isolated system of one neutral copper atom and one neutral rhodium atom, collision: head-on, energy: CM frame, electronic state: lowest found
functional: scalar-relativistic CCSD(T)
remark: not checked against measurements
minimum interatomic separation R<sub>min</sub> in a collision at 1000 eV: 0.608 Å
minimum interatomic separation R<sub>min</sub> in a collision at 3000 eV: 0.4369 Å

amorphous Ga<sub>2</sub>O<sub>3</sub>, O atom (bonded to 4 Ga; 3.33 Å from the defect) at an O vacancy (charge 0; the missing O was bonded to 3 Ga; nearest metals Ga at 1.3 Å, Ga at 1.7 Å, Ga at 2.4 Å, Ga at 3.3 Å and Ga at 3.7 Å)
functional: DFT (r2SCAN)
remark: such values missed their lab check; a learned potential made the glass
¹⁷O NMR quadrupolar coupling parameter C_Q: 2.31 MHz
η<sub>Q</sub>: 0.81